| formula | symmetry | theory | E(VB) − E(VB−1) [eV] |
|---|---|---|---|
| Ga$_{3}$AlN$_{4}$ | P$\bar{4}$3m | r2SCAN | 0.00 |
| Pb$_{6}$SeS$_{5}$ | C2/m | r2SCAN+rVV10 | 0.50 |
| Fr$_{2}$KInF$_{6}$ | Fm$\bar{3}$m | r2SCAN | 0.00 |
| ThAs$_{8}$O$_{18}$ | C2/c | r2SCAN | 0.00 |
| Ca$_{2}$LaSbO$_{6}$ | Pc | r2SCAN | 0.00 |
| CuIrS2 | C2/m | r2SCAN | 0.36 |
| K$_{2}$Li$_{2}$ZrSe$_{4}$ | C2/m | r2SCAN | 0.04 |
| MgAs$_{2}$Te$_{4}$ | R$\bar{3}$m | r2SCAN+rVV10 | 0.11 |
| RbLiGa2Br8 | R-3 | r2SCAN+rVV10 | 0.00 |
| Sr$_{2}$PaScSb$_{4}$ | P2/m | r2SCAN+rVV10 | 0.00 |
| Rb$_{2}$CeBr$_{2}$Cl$_{4}$ | I4/mmm | r2SCAN+rVV10 | 0.00 |
| barium selenite | P2$_{1}$/m | r2SCAN | 0.00 |
| Al$_{2}$SnO$_{4}$ | Ama2 | r2SCAN | 0.04 |
| CsScP2Se3S4 | C2 | r2SCAN+rVV10 | 0.06 |
| C$_{9}$H$_{13}$NO$_{4}$ | P2$_{1}$ | r2SCAN+rVV10 | 0.00 |
| Cs$_{2}$Sn$_{2}$Se$_{3}$ | P$\bar{1}$ | r2SCAN+rVV10 | 0.62 |